DFT results

| Compound | Symmetry | System | Theory | Remark | Result |
|---|---|---|---|---|---|
| NaGaSe2 | I-42d, No. 122 | - | GGA-PBE | - | m_h* (harmonic average over directions) 0.471 m₀ |
| InAl2As2Sb | Imm2, No. 44 | - | r²SCAN | - | m_h* (harmonic average over directions) 0.178 m₀ |
| MgCd4ZnS6 | P3m1 | +2.4% biaxial strain in the (10-10) plane | GLLB-SC | - | m_h* (harmonic average over directions) 0.590 m₀ |
| HfSi4C5 | P3m1 | - | optB88-vdW | - | m_h* (harmonic average over directions) 0.727 m₀ |
| InAlS3 | Cm, No. 8 | - | SCAN | - | m_h* (harmonic average over directions) 1.330 m₀ |
| MgCd2Zn2Te5 | Imm2 | +2% biaxial strain in the (001) plane, other dimensions held | GGA-PBEsol | - | m_h* (harmonic average over directions) 0.197 m₀; strain energy 6.495 meV per atom; average of the two in-plane principal stresses (tension taken as positive) 1.704 GPa |
| ordered SnS1.25Se0.75 | P3m1, No. 156 | -1.5% biaxial strain in the (0001) plane | PBE+D3(BJ) | doubtful: the gap is so narrow that the bands may be inverted | m_h* (harmonic average over directions) 0.552 m₀ |
| W2Mo2S3Se5 | P3m1 | +1.5% biaxial strain in the (0001) plane, other dimensions held | PBE+D3(BJ) | - | m_h* (harmonic average over directions) 0.936 m₀; strain energy 6.281 meV per atom; average of the two in-plane principal stresses (tension taken as positive) 3.649 GPa |
| YGaN2 | R-3m | - | r²SCAN | - | m_h* (harmonic average over directions) 0.708 m₀ |
| Sc2BN3 | P6_3mc, No. 186 | - | r²SCAN | doubtful | m_h* (harmonic average over directions) 4.306 m₀ |
| ordered Ga0.75Al0.25N | Cm, No. 8 | - | r²SCAN | - | m_h* (harmonic average over directions) 0.517 m₀ |
| SnGeSi2O8 | Pm | +2.4% uniaxial strain along [001] | r²SCAN | - | m_h* (harmonic average over directions) 1.505 m₀; strain energy 3.880 meV per atom; uniaxial stress σ (positive in tension) 5.893 GPa |
| ordered Hf0.5Zr0.5NBr | - | free-standing 2D crystal, +6% uniaxial strain in its plane, at right angles to a shortest lattice vector | DFT-LDA | - | m_h* (harmonic average over directions) 1.414 m₀; strain energy 27.41 meV per atom; in-plane uniaxial stress (+ tensile, − compressive) 7.948 N/m |
| Ga3PAs2 | P3m1, No. 156 | - | r²SCAN | - | m_h* (harmonic average over directions) 0.138 m₀ |
| Zn6S3SeTe2 | P3m1 | - | GGA-PBE | doubtful: the gap is so narrow that the bands may be inverted | m_h* (harmonic average over directions) 0.216 m₀ |
| W4Se7Te | P3m1 | +1% biaxial strain in the (0001) plane | GFN1-xTB (tight binding) | - | m_h* (harmonic average over directions) 0.723 m₀; strain energy 2.292 meV per atom; average of the two in-plane principal stresses (tension taken as positive) 1.905 GPa |
| YLuAl2O6 | P-3m1, No. 164 | +3.6% uniaxial strain along [0001], other dimensions held | r²SCAN | - | m_h* (harmonic average over directions) 1.319 m₀; strain energy 12.47 meV per atom; uniaxial stress σ (positive in tension) 9.917 GPa |
| ordered Si0.5Ge0.5 | R3m, No. 160 | - | AM05 | - | m_h* (harmonic average over directions) 0.178 m₀ |
| GaLuO3 | R3c | - | GGA-PBEsol | doubtful | m_h* (harmonic average over directions) 4.717 m₀ |
| ordered InGa0.5Al0.5O3 | R3, No. 146 | at 8 GPa | PBE+D3 | - | m_h* (harmonic average over directions) 1.976 m₀ |
| NaCuO | I4/mmm, No. 139 | - | PBEsol+U | doubtful | m_h* (harmonic average over directions) 5.186 m₀ |
| Li3TaSe2Te2 | F-43m, No. 216 | - | GGA-PBEsol | doubtful | m_h* (harmonic average over directions) 1.280 m₀ |
| MgGeO3 | I4/mcm | at 2.5 GPa | DFT-LDA | doubtful | m_h* (harmonic average over directions) 2.126 m₀ |
| ordered W0.25Mo0.75Se2 | Pmm2, No. 25 | +1.2% shear strain between [100] and [010] | GGA-PBE | - | m_h* (harmonic average over directions) 0.857 m₀ |